Simulation summary

compound, space group, functional, result
Hf3ZrN3, "I-43m, cubic", DFT-r2SCAN, n(Hf 5d) per atom summed over filled states 2.5; Hf 5d-band center vs. E_F (occupied states) -3.84 eV; n(Zr 4d) per atom summed over filled states 2.8; Zr 4d-band center vs. E_F (occupied states) -2.28 eV; n(N 2p) per atom summed over filled states 4.1; N 2p-band center vs. E_F (occupied states) -5.62 eV
Sm2Zn6Ge3, "P-62m, hexagonal", DFT-r2SCAN, n(Sm 5d) per atom summed over filled states 2.6; Sm 5d-band center vs. E_F (occupied states) -2.90 eV; n(Zn 3d) per atom summed over filled states 10; Zn 3d-band center vs. E_F (occupied states) -8.09 eV; n(Ge 4s) per atom summed over filled states 1.5; Ge 4s-band center vs. E_F (occupied states) -9.47 eV
Ca3Ag8Au, "R3m, rhombohedral", DFT-r2SCAN, n(Ag 4d) per atom summed over filled states 9.9; Ag 4d-band center vs. E_F (occupied states) -5.06 eV; n(Au 5d) per atom summed over filled states 9.8; Au 5d-band center vs. E_F (occupied states) -4.01 eV
CeNiIn4, "Cmcm, orthorhombic", DFT-r2SCAN, n(In 5s) per atom summed over filled states 1.1; In 5s-band center vs. E_F (occupied states) -5.67 eV; n(In 5p) per atom summed over filled states 2.0; In 5p-band center vs. E_F (occupied states) -3.12 eV
Ag13In2, "P-1, triclinic", DFT-r2SCAN, n(Ag 4d) per atom summed over filled states 9.9; Ag 4d-band center vs. E_F (occupied states) -4.90 eV; n(In 5s) per atom summed over filled states 1.4; In 5s-band center vs. E_F (occupied states) -5.99 eV; n(In 5p) per atom summed over filled states 2.7; In 5p-band center vs. E_F (occupied states) -3.32 eV
Y2Ga9Sn, "P4/mmm, tetragonal", DFT-r2SCAN, n(Sn 5s) per atom summed over filled states 1.5; Sn 5s-band center vs. E_F (occupied states) -6.37 eV; n(Sn 5p) per atom summed over filled states 2.1; Sn 5p-band center vs. E_F (occupied states) -4.31 eV
C11H17N3O4S, "P-1, triclinic", r2SCAN+rVV10, n(C 2p) per atom summed over filled states 2.6; mean energy of the filled carbon 2p states measured from the valence band edge -5.57 eV; n(H 1s) per atom summed over filled states 0.6; mean energy of the filled hydrogen 1s states measured from the valence band edge -6.17 eV; n(O 2p) per atom summed over filled states 4.4; mean energy of the filled oxygen 2p states measured from the valence band edge -4.72 eV
Na2PtH2F8, "C2/m, monoclinic", DFT-r2SCAN, n(Pt 5d) per atom summed over filled states 7.4; mean energy of the filled platinum 5d states measured from the valence band edge -3.08 eV; n(H 1s) per atom summed over filled states 0.3; mean energy of the filled hydrogen 1s states measured from the valence band edge -7.23 eV; n(F 2p) per atom summed over filled states 5.6; mean energy of the filled fluorine 2p states measured from the valence band edge -3.48 eV